Within CCSD(T)//ωB97X-D3(BJ), the electron-induced heterolytic cleavage AlBr₃(C₂H₄) → AlBr₂(C₂H₄)⁺ + Br⁻ in the gas phase (remark: not checked against measurements) is found to have a thermodynamic threshold (T = 0 K) of 7.46 eV.
Within CCSD(T)//ωB97X-D3(BJ), the gas-phase ion-pair formation e⁻ + TiMeF → TiF⁺ + CH3⁻ + e⁻ (remark: not checked against measurements) is found to have a thermodynamic threshold (T = 0 K) of 9.72 eV.